DFT results

strontium peroxide (space group Cmcm, #63), in the CaO₂ lattice / HSE06 / theoretical E_g: 4.68 eV
Br1 Cl5 Cs2 Ge1 (space group I4mm, #107) / r2SCAN / average volume per atom: 31.6 Å^3/atom
NaBaAs (space group F-43m) / PBEsol+D3(BJ) / average volume per atom: 32.4 Å^3/atom
Au4 In1 La1 (space group F4̄3m, #216) / SOGGA / formation enthalpy: -0.49 eV/atom
LaTeF (space group R-3m) / PBEsol / formation enthalpy: -2.61 eV/atom
Ba1 Ga1 Ir1 Ti1 (space group F4̄3m, #216) / PBEsol / average volume per atom: 19.0 Å^3/atom
N4 Ta1 Ti2 W1 (space group I4/mmm, #139) / PBEsol (remark: without LO-TO splitting) / highest optical phonon frequency at Γ: 653 cm-1
Cd1 Li1 P1 Te4 (space group I4̄, #82) / mBJ / hole effective mass (harmonic mean over directions): 0.711 m_e